* Hf2PtS6 (P-3m1): HSE06+D3 calculated smallest direct gap 2.244 eV
* FrYSe2 (R-3m): GGA-PBEsol incompressibility 39 GPa
* KMgZnBO3Cl2 (R3): GGA-PBEsol ε(0) 5
* Ta2V2Si4Sb3P (I4mm): HISS mean density of states in a window of roughly ±0.4 eV centred on EF 0.139 states/eV per atom, energy of mixing ΔE_mix (reference states: TaVSi2Sb2 and TaVSi2P2, both in space group P4mm) 78.48 meV atom⁻¹
* As2Se5 (Fdd2): optB88-vdW (remark: doubtful: it includes the strain energy of another functional's geometry) enthalpy of formation 0.0 eV per atom
* SnHfSi2O8 (C2/m): GGA-PBEsol incompressibility 247 GPa
* Cu2NiCo (P4/mmm): r²SCAN+rVV10 mean density of states in a window of roughly ±0.4 eV centred on EF 0.800 states/eV per atom, electron spin polarization in an energy window around EF -65.09 %, largest atomic spin magnetic moment 2.086 Bohr magnetons
* Mn2CoSn (F-43m), +1.2% uniaxial strain along [111]: MACE-MPA-0 (machine-learned potential) elastic strain energy 1.443 meV atom⁻¹, uniaxial tensile stress (negative in compression) 2.757 GPa
* Sc2InYN4 (C2/m): PET-OMat-S (machine-learned potential) enthalpy of formation -1.3 eV per atom
* SrMgSb (I4/mmm): GGA-PBEsol calculated E_gap 0.0 eV
* Sn2SeS3 (C2): HSE12s calculated E_gap 2.8 eV
* VCrNbC3 (C2): HSE12s (remark: doubtful) cell volume per atom 10 Å³/atom
* dipotassium ditelluride (KTe) (Pbam), -1.6% biaxial strain in the (001) plane: r²SCAN (remark: doubtful) relative permittivity εr (electronic contribution, averaged over directions) 6.479, orientationally averaged refractive index in the long-wavelength limit 2.545
* Cd2GeSiN4 (I-4): r²SCAN+D3(BJ) ε(0) 11
* Sn2GeSi (Pmm2), at 0.5 GPa: mBEEF mean density of states in a window of roughly ±0.2 eV centred on EF 0.025 states/eV per atom
* TiW2 (Cmme): PBEsol+DMFT calculated E_gap 0.0 eV